DFT results

When tetragonal TiCoAl$_2$ (No. 123) is calculated with DFT-r2SCAN, the colour parameter L* is 74, the CIELAB red-green coordinate a* is 1, the CIELAB yellow-blue coordinate b* is 3 and the chroma (C*$_{ab}$) is 3. We ran DFT-r2SCAN on LaPd6B (R-3m) and found that its La 5d partial density of states at the Fermi level per eV per La atom is 0.43, its La 4f partial density of states at the Fermi level per eV per La atom is 0.030, its Pd 4d partial density of states at the Fermi level per eV per Pd atom is 0.18 and its B 2p partial density of states at the Fermi level per eV per B atom is 0.28. We ran r2SCAN+rVV10 on triclinic C$_{12}$H$_7$Cl$_4$NO$_2$S (No. 2) and found that its electric field gradient (EFG) V$_{zz}$ at nitrogen nuclei is -9.61 ×10²¹ V/m², its asymmetry parameter of the electric field gradient at N is 0.38, its N quadrupolar coupling constant C$_Q$ (absolute value) is 4.75 MHz, its highest N NQR frequency is 4.02 MHz, its electric field gradient (EFG) V$_{zz}$ at sulfur nuclei is 4.35 ×10²¹ V/m² and its asymmetry parameter of the electric field gradient at S is 0.13. When La3Mg5Ag2 (P4/mbm) is calculated with DFT-r2SCAN, the NN Mg–Ag separation is 2.86 Å, the NN La–Ag separation is 3.17 Å and the NN La–Mg separation is 3.39 Å.